DFT results

scalar-relativistic MP2 predicts that an isolated pair of neutral Nb and Mo atoms (lowest electronic state found, relative to the separate atoms) (remark: not checked against measurements; far from CCSD(T), as second order isn't enough) has a pair potential V(r) at r = 1.4 Å of 14.16 eV.

scalar-relativistic r2SCAN predicts that the sodium–zinc neutral-atom pair in isolation (lowest-lying state found, measured from the free-atom dissociation limit) (remark: not checked against measurements) has a pair potential V(r) at r = 0.45 Å of 892.8 eV, a pair potential V(r) at r = 0.5 Å of 656.0 eV, a pair potential V(r) at r = 0.6 Å of 377.2 eV, a pair potential V(r) at r = 0.7 Å of 231.7 eV, a pair potential V(r) at r = 0.8 Å of 143.0 eV and a pair potential V(r) at r = 0.9 Å of 87.18 eV.

scalar-relativistic LDA predicts that the oxygen–tungsten neutral-atom pair in isolation (lowest-lying state found, measured from the free-atom dissociation limit) (remark: not checked against measurements) has a pair potential V(r) at r = 0.5 Å of 860.1 eV, a pair potential V(r) at r = 0.6 Å of 466.2 eV and a pair potential V(r) at r = 0.7 Å of 256.1 eV.

scalar-relativistic PBE0 predicts that the vanadium–arsenic neutral-atom pair in isolation (lowest-lying state found, measured from the free-atom dissociation limit) (remark: not checked against measurements) has a pair potential V(r) at r = 1.2 Å of 42.15 eV, a pair potential V(r) at r = 1.3 Å of 26.37 eV, a pair potential V(r) at r = 1.4 Å of 16.36 eV, a pair potential V(r) at r = 1.5 Å of 9.867 eV, a pair potential V(r) at r = 1.6 Å of 5.291 eV and a pair potential V(r) at r = 1.8 Å of 0.218 eV.

scalar-relativistic r2SCAN predicts that the boron–indium neutral-atom pair in isolation (lowest-lying state found, measured from the free-atom dissociation limit) (remark: not checked against measurements) has a pair potential V(r) at r = 0.4 Å of 970.8 eV, a pair potential V(r) at r = 0.45 Å of 717.3 eV, a pair potential V(r) at r = 0.5 Å of 542.6 eV, a pair potential V(r) at r = 0.6 Å of 313.6 eV, a pair potential V(r) at r = 0.7 Å of 183.0 eV and a pair potential V(r) at r = 0.8 Å of 110.1 eV.

scalar-relativistic LDA gives the boron–bromine neutral-atom pair in isolation (lowest-lying state found, measured from the free-atom dissociation limit) (remark: not checked against measurements) a pair potential V(r) at r = 0.125 Å of 8353.7 eV, a pair potential V(r) at r = 0.15 Å of 6025.8 eV, a pair potential V(r) at r = 0.2 Å of 3443.2 eV, a pair potential V(r) at r = 0.25 Å of 2178.9 eV, a pair potential V(r) at r = 0.3 Å of 1489.0 eV and a pair potential V(r) at r = 0.35 Å of 1055.6 eV.

scalar-relativistic LDA gives an isolated pair of neutral Cs and Os atoms (lowest electronic state found, relative to the separate atoms) (remark: not checked against measurements) a pair potential V(r) at r = 0.4 Å of 8772.2 eV, a pair potential V(r) at r = 0.45 Å of 6091.1 eV, a pair potential V(r) at r = 0.5 Å of 4382.6 eV, a pair potential V(r) at r = 0.6 Å of 2428.7 eV, a pair potential V(r) at r = 0.7 Å of 1398.0 eV and a pair potential V(r) at r = 0.8 Å of 830.7 eV.

scalar-relativistic CCSD(T) gives a system of two uncharged Kr atoms in free space (lowest-lying state found, measured from the free-atom dissociation limit) (remark: the same calculation in r2SCAN missed its lab check on noble gases' repulsion below 80 eV) a pair potential V(r) at r = 0.6 Å of 1149.1 eV, a pair potential V(r) at r = 0.7 Å of 660.8 eV, a pair potential V(r) at r = 0.8 Å of 411.9 eV, a pair potential V(r) at r = 0.9 Å of 272.6 eV, a pair potential V(r) at r = 1 Å of 186.7 eV and a pair potential V(r) at r = 1.1 Å of 129.7 eV.

scalar-relativistic r2SCAN predicts that the rhodium–barium neutral-atom pair in isolation (lowest-lying state found, measured from the free-atom dissociation limit) (remark: not checked against measurements) has a pair potential V(r) at r = 0.8 Å of 678.0 eV, a pair potential V(r) at r = 0.9 Å of 427.4 eV, a pair potential V(r) at r = 1 Å of 265.5 eV, a pair potential V(r) at r = 1.1 Å of 163.6 eV, a pair potential V(r) at r = 1.2 Å of 100.2 eV and a pair potential V(r) at r = 1.3 Å of 60.80 eV.

scalar-relativistic PBE0 gives the bromine–osmium neutral-atom pair in isolation (lowest-lying state found, measured from the free-atom dissociation limit) (remark: not checked against measurements; lacks spin-orbit coupling, which matters here) a pair potential V(r) at r = 1.8 Å of 1.543 eV, a pair potential V(r) at r = 2 Å of -1.940 eV and a pair potential V(r) at r = 2.2 Å of -2.933 eV.

scalar-relativistic LDA predicts that an isolated pair of neutral Si and Ta atoms (lowest electronic state found, relative to the separate atoms) (remark: not checked against measurements) has a pair potential V(r) at r = 0.25 Å of 9568.0 eV, a pair potential V(r) at r = 0.3 Å of 6067.8 eV, a pair potential V(r) at r = 0.35 Å of 4050.2 eV, a pair potential V(r) at r = 0.4 Å of 2813.7 eV, a pair potential V(r) at r = 0.45 Å of 2003.1 eV and a pair potential V(r) at r = 0.5 Å of 1445.7 eV.

scalar-relativistic MP2 gives an isolated pair of neutral P and Cr atoms (lowest electronic state found, relative to the separate atoms) (remark: not checked against measurements) a pair potential V(r) at r = 0.5 Å of 761.2 eV, a pair potential V(r) at r = 0.6 Å of 450.6 eV, a pair potential V(r) at r = 0.7 Å of 282.2 eV, a pair potential V(r) at r = 0.8 Å of 171.9 eV, a pair potential V(r) at r = 0.9 Å of 102.5 eV and a pair potential V(r) at r = 1 Å of 62.77 eV.

scalar-relativistic r2SCAN gives the scandium–titanium neutral-atom pair in isolation (lowest-lying state found, measured from the free-atom dissociation limit) (remark: not checked against measurements; r2SCAN's free Ti atom has a configuration that isn't the lowest in CCSD(T)) a pair potential V(r) at r = 1.4 Å of 9.859 eV, a pair potential V(r) at r = 1.5 Å of 5.195 eV, a pair potential V(r) at r = 1.6 Å of 2.348 eV, a pair potential V(r) at r = 1.8 Å of -0.173 eV and a pair potential V(r) at r = 2 Å of -1.053 eV.

scalar-relativistic r2SCAN gives an isolated pair of neutral H and C atoms (lowest electronic state found, relative to the separate atoms) (remark: not checked against measurements) a pair potential V(r) at r = 0.25 Å of 128.6 eV, a pair potential V(r) at r = 0.3 Å of 89.52 eV, a pair potential V(r) at r = 0.35 Å of 63.01 eV, a pair potential V(r) at r = 0.4 Å of 44.41 eV, a pair potential V(r) at r = 0.45 Å of 31.12 eV and a pair potential V(r) at r = 0.5 Å of 21.49 eV.

scalar-relativistic r2SCAN gives an isolated pair of neutral As and Hg atoms (lowest electronic state found, relative to the separate atoms) (remark: not checked against measurements) a pair potential V(r) at r = 2.4 Å of 0.123 eV, a pair potential V(r) at r = 2.6 Å of -0.119 eV and a pair potential V(r) at r = 2.8 Å of -0.168 eV.

scalar-relativistic CCSD(T) gives an isolated pair of neutral O and Nb atoms (lowest electronic state found, relative to the separate atoms) (remark: not checked against measurements) a pair potential V(r) at r = 0.3 Å of 2624.2 eV, a pair potential V(r) at r = 0.35 Å of 1782.2 eV, a pair potential V(r) at r = 0.4 Å of 1254.0 eV, a pair potential V(r) at r = 0.45 Å of 910.7 eV, a pair potential V(r) at r = 0.5 Å of 677.7 eV and a pair potential V(r) at r = 0.6 Å of 385.6 eV.

scalar-relativistic LDA gives an isolated pair of neutral Cr and Rb atoms (lowest electronic state found, relative to the separate atoms) (remark: not checked against measurements) a pair potential V(r) at r = 0.6 Å of 845.2 eV, a pair potential V(r) at r = 0.7 Å of 506.0 eV, a pair potential V(r) at r = 0.8 Å of 307.4 eV, a pair potential V(r) at r = 0.9 Å of 188.2 eV, a pair potential V(r) at r = 1 Å of 119.5 eV and a pair potential V(r) at r = 1.1 Å of 77.07 eV.

scalar-relativistic Hartree-Fock predicts that the magnesium–tin neutral-atom pair in isolation (lowest-lying state found, measured from the free-atom dissociation limit) (remark: not checked against measurements) has a pair potential V(r) at r = 0.2 Å of 10723.2 eV, a pair potential V(r) at r = 0.25 Å of 6603.0 eV, a pair potential V(r) at r = 0.3 Å of 4379.7 eV, a pair potential V(r) at r = 0.35 Å of 3056.9 eV, a pair potential V(r) at r = 0.4 Å of 2172.0 eV and a pair potential V(r) at r = 0.45 Å of 1563.0 eV.

scalar-relativistic CCSD(T) predicts that the fluorine–lanthanum neutral-atom pair in isolation (lowest-lying state found, measured from the free-atom dissociation limit) (remark: not checked against measurements; the basis may hold a barely bound electron too tightly) has a pair potential V(r) at r = 0.35 Å of 2548.8 eV.

scalar-relativistic Hartree-Fock gives the gallium–selenium neutral-atom pair in isolation (lowest-lying state found, measured from the free-atom dissociation limit) (remark: not checked against measurements) a pair potential V(r) at r = 0.25 Å of 10693.1 eV, a pair potential V(r) at r = 0.3 Å of 7009.5 eV, a pair potential V(r) at r = 0.35 Å of 4629.2 eV, a pair potential V(r) at r = 0.4 Å of 3200.3 eV, a pair potential V(r) at r = 0.45 Å of 2306.3 eV and a pair potential V(r) at r = 0.5 Å of 1680.0 eV.

scalar-relativistic CCSD(T) gives the helium–aluminum neutral-atom pair in isolation (lowest-lying state found, measured from the free-atom dissociation limit) (remark: not checked against measurements) a pair potential V(r) at r = 1.2 Å of 4.508 eV, a pair potential V(r) at r = 1.3 Å of 3.164 eV, a pair potential V(r) at r = 1.4 Å of 2.301 eV, a pair potential V(r) at r = 1.5 Å of 1.726 eV, a pair potential V(r) at r = 1.6 Å of 1.324 eV and a pair potential V(r) at r = 1.8 Å of 0.805 eV.

scalar-relativistic CCSD(T) gives the magnesium–mercury neutral-atom pair in isolation (lowest-lying state found, measured from the free-atom dissociation limit) (remark: not checked against measurements) a pair potential V(r) at r = 2 Å of 3.206 eV, a pair potential V(r) at r = 2.2 Å of 1.637 eV, a pair potential V(r) at r = 2.4 Å of 0.828 eV, a pair potential V(r) at r = 2.6 Å of 0.410 eV, a pair potential V(r) at r = 2.8 Å of 0.195 eV and a pair potential V(r) at r = 3 Å of 0.083 eV.

scalar-relativistic PBE0 predicts that the boron–platinum neutral-atom pair in isolation (lowest-lying state found, measured from the free-atom dissociation limit) (remark: not checked against measurements) has a pair potential V(r) at r = 0.2 Å of 6189.8 eV, a pair potential V(r) at r = 0.25 Å of 3799.0 eV, a pair potential V(r) at r = 0.3 Å of 2491.9 eV, a pair potential V(r) at r = 0.35 Å of 1690.1 eV, a pair potential V(r) at r = 0.4 Å of 1175.1 eV and a pair potential V(r) at r = 0.45 Å of 838.5 eV.

scalar-relativistic LDA gives an isolated pair of neutral S and Lu atoms (lowest electronic state found, relative to the separate atoms) (remark: not checked against measurements) a pair potential V(r) at r = 0.25 Å of 10542.5 eV, a pair potential V(r) at r = 0.3 Å of 6685.0 eV, a pair potential V(r) at r = 0.35 Å of 4460.1 eV, a pair potential V(r) at r = 0.4 Å of 3091.1 eV, a pair potential V(r) at r = 0.45 Å of 2190.7 eV and a pair potential V(r) at r = 0.5 Å of 1571.7 eV.